Computed values

With r²SCAN, we obtain for GdRhTe [F4̄3m] a shortest Gd–Rh bond length of 2.83 Å and a shortest Rh–Te bond length of 2.83 Å.

Calculations on CoCu₃Ga₆ [P3m1] with r²SCAN yield a Co 3d projected DOS at the Fermi level (states/eV per Co atom) of 0.52, a Cu 3d projected DOS at the Fermi level (states/eV per Cu atom) of 0.073, a Ga 4s projected DOS at the Fermi level (states/eV per Ga atom) of 0.062 and a Ga 4p projected DOS at the Fermi level (states/eV per Ga atom) of 0.16.

With r²SCAN, we obtain for RhGeSb [P2₁/c] a principal component of the electric field gradient at the rhodium site of -1.60 ×10²¹ V/m², an EFG asymmetry parameter η at the Rh site of 0.84, a principal component of the electric field gradient at the germanium site of -15.0 ×10²¹ V/m², an EFG asymmetry parameter η at the Ge site of 0.19, a magnitude of the Ge quadrupole coupling constant of 71.3 MHz and a highest NQR transition frequency for Ge of 11.8 MHz.

Calculations on Ba₅Al₂Sn₅ [C2/m] with r²SCAN yield an atomic volume of 36.8 Å3/atom.

With r²SCAN, we obtain for Ca₂GaIrO₆ [P2₁/c] a magnitude of the Ga quadrupole coupling constant of 17.5 MHz and a highest NQR transition frequency for Ga of 8.83 MHz.

Calculations on Ba₆Zn₂N [P2₁/c] with r²SCAN yield a principal component of the electric field gradient at the nitrogen site of -0.64 ×10²¹ V/m², an EFG asymmetry parameter η at the N site of 0.16, a magnitude of the N quadrupole coupling constant of 0.318 MHz and a highest NQR transition frequency for N of 0.251 MHz.

Calculations on Ni2RuZnN [P4/mmm] with r²SCAN yield a mean Bader atomic volume of nickel of 10.7 Å³, a mean Bader atomic volume of ruthenium of 14.8 Å³, a mean Bader atomic volume of zinc of 12.0 Å³ and a mean Bader atomic volume of nitrogen of 7.4 Å³.

With r2SCAN shifted to the HSE06 gap, we obtain for K₂SrPbF₈ [P2/m] an optical absorption edge at 1 μm⁻¹ (direct transitions only) of 4.13 eV, a calculated absorption onset energy minus bandgap of 0.36 eV, an optical absorption edge at 10 μm⁻¹ (direct transitions only) of 5.51 eV, a direct absorption coefficient at 589 nm of 0.00 per μm and a η_max of an ideal 0.5 μm thick solar cell (direct transitions only) of 0.0 %.

With r2SCAN+rVV10, we obtain for Mg₃InTe₄ [I4̄2m] a calculated band gap E_g of 0.00 eV.

With HSE, we obtain for Mg14MnFeO16 [Pmmm] a max abs(m) in Mn atomic spheres of 4.16 μB and a max abs(m) in Fe atomic spheres of 3.40 μB.

With r2SCAN shifted to the HSE06 gap, we obtain for AuSc₃O₆ [P1̄] an optical absorption edge at 1 μm⁻¹ (direct transitions only) of 3.66 eV, a calculated absorption onset energy minus bandgap of 0.17 eV, an optical absorption edge at 10 μm⁻¹ (direct transitions only) of 4.25 eV, a direct absorption coefficient at 589 nm of 0.00 per μm and a η_max of an ideal 0.5 μm thick solar cell (direct transitions only) of 0.6 %.

Calculations on CoSb₂O₃Cl₂ [P1̄] with r2SCAN+U+rVV10 shifted to the HSE06 gap yield an optical absorption edge at 1 μm⁻¹ (direct transitions only) of 4.06 eV, a calculated absorption onset energy minus bandgap of 0.26 eV, an optical absorption edge at 10 μm⁻¹ (direct transitions only) of 4.44 eV, a direct absorption coefficient at 589 nm of 0.00 per μm and a η_max of an ideal 0.5 μm thick solar cell (direct transitions only) of 0.0 %.